DFT results

At the HSEsol level, NaSbSe2 [No. 15] shows a calculated energy band gap of 0.90 eV. When NaSbSe2 (Fm-3m) is measured, the band gap is 1.3 eV (298 K, approximate).